First-principles data

Crystal	Space group	Theory	Result
Mg2Ag2Zn intermetallic	No. 12	r²SCAN	optical reflectivity R at 450 nm 76 %; optical reflectivity R at 550 nm 68 %; optical reflectivity R at 633 nm 66 %; optical reflectivity R at 650 nm 66 %
C7H7N2NdO8	No. 2	r2SCAN+rVV10	stiffness coefficient c24 2.5 GPa; stiffness coefficient c25 10.7 GPa; stiffness coefficient c26 -8.7 GPa; stiffness coefficient c34 -3.5 GPa; stiffness coefficient c35 5.7 GPa; stiffness coefficient c36 -4.9 GPa
Ag4BrF3	No. 65	HSE06	calculated energy band gap 1.0 eV
Ag2Hf(PO4)2	P-3	r2SCAN + spin-orbit coupling	E_g (r2SCAN+SOC) 3.32 eV
copper mercury sulfide Cu2HgS	No. 122	r²SCAN	shortest Cu–S distance 2.15 Å; shortest Cu–Hg distance 2.79 Å
calcium copper germanide CaCu2Ge2	No. 139	r²SCAN	wavelength of the reflectance dip 650 nm; R at the reflectance dip 36 %
RbAcSnS3	P21/m	r2SCAN+rVV10	number of electrons in occupied 4p states per Rb atom 6.0; centre of gravity of the occupied Rb 4p states with respect to the top of the valence band -10.88 eV; number of electrons in occupied 6d states per Ac atom 1.7; number of electrons in occupied 5f states per Ac atom 0.5; centre of gravity of the occupied Ac 5f states with respect to the top of the valence band -2.47 eV; number of electrons in occupied 5s states per Sn atom 1.6
MgHfAu2 intermetallic	No. 225	r²SCAN	stiffness coefficient c11 164 GPa; stiffness coefficient c12 120 GPa; stiffness coefficient c44 54.4 GPa
Sc4NbRh5 intermetallic	No. 123	r²SCAN	avg. Bader vol. (Sc) 10.0 Å3; avg. Bader vol. (Nb) 14.2 Å3; avg. Bader vol. (Rh) 21.9 Å3
K3Ag3Bi2 intermetallic	No. 166	r2SCAN shifted to the HSE06 gap + spin-orbit coupling	calculated absorption edge offset above E_g 0.05 eV; absorption threshold for vertical transitions at α = 10 μm⁻¹ 1.86 eV; absorption coefficient at 589 nm from direct transitions 31 per μm; ideal solar cell efficiency for a 0.5 μm thick absorber with direct absorption only 31.0 %
Cs2NbSCl5	No. 107	r2SCAN+rVV10	number of electrons in occupied 5p states per Cs atom 6.0; centre of gravity of the occupied Cs 5p states with respect to the top of the valence band -6.23 eV; number of electrons in occupied 4d states per Nb atom 3.6; number of electrons in occupied 3p states per S atom 4.5; centre of gravity of the occupied S 3p states with respect to the top of the valence band -0.91 eV; number of electrons in occupied 3p states per Cl atom 5.5
TiCo2Pd intermetallic	No. 123	r²SCAN	PDOS(E_F) of titanium 3d orbitals per eV per atom of Ti 0.37; PDOS(E_F) of cobalt 3d orbitals per eV per atom of Co 0.63; PDOS(E_F) of palladium 4d orbitals per eV per atom of Pd 0.076
lanthanum palladium aluminum germanide La2PdAl4Ge2	No. 139	r²SCAN	PDOS(E_F) of lanthanum 5d orbitals per eV per atom of La 0.85; PDOS(E_F) of lanthanum 4f orbitals per eV per atom of La 0.15; PDOS(E_F) of palladium 4d orbitals per eV per atom of Pd 0.12; PDOS(E_F) of aluminum 3p orbitals per eV per atom of Al 0.17; PDOS(E_F) of germanium 4s orbitals per eV per atom of Ge 0.020; PDOS(E_F) of germanium 4p orbitals per eV per atom of Ge 0.35
Mg2FeRh3 intermetallic	No. 123	r²SCAN	logarithmic volume derivative of the magnetic moment 0.36; modulus of hydrostatic compression 148 GPa
Sc10Ge3Sb3	No. 189	r²SCAN	maximum ρλ over the transport axes 27.9 ×10⁻¹⁶ Ω m²
yttrium tantalum cobalt boride YTaCo4B4	No. 123	r²SCAN	volume-specific absorption cross-section σ_abs/V of a small sphere in H₂O (400–700 nm) 16 μm²/μm³; volume-specific absorption cross-section σ_abs/V of a small sphere in H₂O (700–1350 nm) 5.2 μm²/μm³
calcium gallium bromide Ca2GaBr	No. 11	r2SCAN+rVV10	real part of the relative permittivity at 633 nm 4.1; imaginary permittivity ε″ at 633 nm 13
Cm2S3	No. 62	r²SCAN	E_form -2.3 eV per atom
Sc2IrPd intermetallic	No. 123	r²SCAN	lightness (L*) 74; a* (CIELAB colour) 0.00; CIELAB b* 16; C* 16
mercury iron bromide HgFe2Br8	No. 12	r2SCAN+U+rVV10 shifted to the HSE06 gap	long-wavelength refractive index 2.10; high-frequency dielectric constant 4.41; refractive index n (λ = 589 nm) 2.31; optical anisotropy Δn in the long-wavelength limit 0.154; Δn(589 nm) 0.248; absorption threshold for vertical transitions at α = 1 μm⁻¹ 2.57 eV
barium chromium niobium sulfide Ba4Cr2NbS9	No. 150	r²SCAN	mean net atomic charge of Ba from Bader analysis 1.50 e; mean net atomic charge of Cr from Bader analysis 1.39 e; mean net atomic charge of Nb from Bader analysis 1.84 e; mean net atomic charge of S from Bader analysis -1.18 e
Ti6CN3	No. 11	r²SCAN	E_form -1.4 eV per atom
lanthanum aluminum selenide La3AlSe6	No. 36	r2SCAN+rVV10 shifted to the HSE06 gap	long-wavelength refractive index 2.51; high-frequency dielectric constant 6.28; refractive index n (λ = 589 nm) 2.69; optical anisotropy Δn in the long-wavelength limit 0.049; Δn(589 nm) 0.071; absorption threshold for vertical transitions at α = 1 μm⁻¹ 2.84 eV
ZnGaAsS	R3m	r²SCAN	valence-band separation E_v1 − E_v2 0.00 eV